r2SCAN+rVV10 run on W vacancy in free-standing monolayer 2H-WSe2 under 2% biaxial tensile strain (remark: not checked against measurements) finished: defect formation energy in the neutral charge state, with the W chemical potential set by bcc W = 5.18 eV, defect formation energy in the neutral charge state, W-rich limit = 5.18 eV, defect formation energy in the neutral charge state, Se-rich limit = 3.59 eV
HSE run on an adatom of N on free-standing monolayer 2H-MoS2 (remark: the same atoms are lower as another defect; not checked against measurements) finished: formation enthalpy of the neutral defect with respect to N2(g) = 4.04 eV
r2SCAN+rVV10 run on substitutional defect Cr_W in an unsupported 2H-WS2 sheet one monolayer thick (remark: not checked against measurements) finished: formation energy in the neutral charge state with bulk bcc Cr and bcc W as references = 0.88 eV